Calculated properties

Q: What does GGA-PBEsol give for a film with its surfaces parallel to the (101̄0) planes of scandium cobalt germanide (ScCoGe) (~11 Å thick, indexed on the ordered crystal's axes, outermost Sc replaced by Hf)?
A: The work function is 4.03 eV.

Q: What does r2SCAN+SOC give for intermetallic ZrAuCu(100) [I4mm] (3.4-Å-thick slab)?
A: The work function is 3.69 eV.

Q: What does r2SCAN+rVV10 give for the (110) surface of L10 NiFe [P4/mmm] (8.7 Å film)?
A: The work function is 4.65 eV.

Task: estimate the GGA-PBEsol result for intermetallic PtAg₂Cu₃(110) [Pmmm] (8.8-Å-thick slab).
Answer: work function 4.95 eV